compound	space group	system	functional	remark	result
β-Ga2O3	C2/m	Fe on Ga's site next to interstitial H, charge +1, at a 6-fold site of Ga, Cs symmetry, local vibrational mode: the highest of 3, mainly a stretch of O-H	RPBE at r²SCAN's lattice	rough, as the stretch pulls hard on its neighbours	harmonic vibrational frequency 2080 cm-1
(101)-oriented alpha-cristobalite SiO2 with 4.9 surface NH2 sites per nm²	-	band of the wag of NH2 bonded to Hf and Si (one mode per cell) at the reacting site after the step N-H* + Hf(NEtMe)4 → N-Hf(NEtMe)3* + HNEtMe, computational cell 1.6 nm² in area	rev-vdW-DF2	such values missed their lab check in r2SCAN+rVV10; one of several forms of this termination; the product may have lower forms	harmonic frequency 884 cm-1
clean Si(001)-2×1	-	band of the Si-Cl stretch of Cl bonded to Si (one mode per cell) at the reacting site after the step SiH3Cl(g) → SiH2Cl* + H* (at the two atoms of one dimer (bare Si and bare Si)), 2.4 nm² cell	PBEsol	the product may have lower forms	harmonic frequency 512 cm-1
H–Ge(110) (one Ge–H bond per surface Ge)	-	band of the Ge-H stretch of GeH bonded to three Ge (12 modes per cell), computational cell 1.4 nm² in area	r²SCAN+rVV10	-	intensity-weighted mean harmonic frequency 2065 cm-1; ν_anh (Morse estimate) 1985 cm-1; harmonic frequency of the deuterated isotopologue (D replacing H) 1471 cm-1
hydroxylated m-HfO2(-111) (2.3 terminal OH and 2.3 μ-OH per nm²)	-	band of the bend of OH bonded to two Hf (mixed with the skeletal bend at OH bonded to two Hf; symmetric Hf-O stretch of OH bonded to two Hf; the 5th highest in wavenumber of 5 such; 2 modes per cell) at the reacting site after the step O-H* + HfBr4 → O-HfBr3* + HBr, computational cell 1.3 nm² in area	rev-vdW-DF2	such values missed their lab check in r2SCAN+rVV10; the product may have lower forms; less sure, as it couples to atoms that were held	intensity-weighted mean harmonic frequency 479 cm-1
4H-SiC	P63mc	B on Si's site, 4H polytype, charge -1, C3v symmetry, local vibrational mode: the highest of 3, mostly of atoms other than the defect's B, in a phonon gap	PBEsol at r²SCAN's lattice	its lab check passed, but had no case like this	harmonic vibrational frequency 713 cm-1
bare copper (111) substrate	-	band of the rock of CH2 bonded to C and S (mixed with the rock of CH3 bonded to C; one mode per cell) at the reacting site after the step EtSH → SEt* + H* (EtSH dissociates at a bond to H), computational cell 0.9 nm² in area	PBEsol	such values missed their lab check in r2SCAN+rVV10; the product may have lower forms	harmonic frequency 720 cm-1
monoclinic zirconium dioxide	-	niobium–hydrogen defect pair (Nb_Zr–H_i), charge -1, C1 symmetry, local vibrational mode: the 3rd highest of 3	RPBE at r²SCAN's lattice	-	harmonic vibrational frequency 946 cm-1
hydroxylated α-Al2O3(0001), with 15.3 bridging OH per nm²	-	band of the bend of OH bonded to two Al (mixed with the bend of CH bonded to two C and Hf; the 2nd highest in wavenumber of 4 such; 2 modes per cell) at the reacting site after the step O-H* + Hf(MeCp)2Me(OMe) → O-Hf(MeCp)2(OMe)* + CH4, 1.4 nm² cell	rev-vdW-DF2	such values missed their lab check in r2SCAN+rVV10; the product may have lower forms	intensity-weighted mean harmonic frequency 874 cm-1
bare ruthenium (0001) substrate	-	band of the umbrella of CH3 bonded to Ru and Si (2 modes per cell) at the reacting site before the step Cl* + SiMe3* → SiMe3Cl (earlier: SiMe3Cl dissociates at its bond to Cl), computational cell 1.0 nm² in area	PBEsol	such values missed their lab check in r2SCAN+rVV10	intensity-weighted mean harmonic frequency 1268 cm-1
β-Si3N4(0001) surface terminated with 6.0 NH2 and 6.0 NH per nm²	-	band of the symmetric N-H stretch of hydrogen-bonded NH2 bonded to Si (one mode per cell) at the reacting site after the step N-H* + HfCp(NMe2)3 → N-Hf(C5H5)(NMe2)2* + HNMe2, computational cell 1.5 nm² in area	PBEsol	such values missed their lab check in r2SCAN+rVV10; the product may have lower forms	harmonic frequency 3310 cm-1
hafnium silicate	No. 141	phosphorus–hydrogen defect pair (P_Si–H_i), charge -2, C1 symmetry, local vibrational mode: the highest of 2, mainly a stretch of Si-H	HSE06 at r²SCAN's lattice	the structure may be metastable in r2SCAN; rough, as the stretch pulls hard on its neighbours	harmonic vibrational frequency 2080 cm-1
bixbyite In2O3	Ia-3	interstitial O next to interstitial O, charge 0, C1 symmetry, local vibrational mode: the highest of 2, mainly a stretch of O-O	RPBE at r²SCAN's lattice	its lab check passed, but had no case like this	harmonic vibrational frequency 891 cm-1
InGaZnO4 (amorphous, surface OH: 6.9 nm⁻²)	-	band of the O-H stretch of weakly hydrogen-bonded OH bonded to Ga (one mode per cell), computational cell 1.2 nm² in area	rev-vdW-DF2	such values missed their lab check in r2SCAN+rVV10; one small patch, and a learned potential made the glass	harmonic frequency 3665 cm-1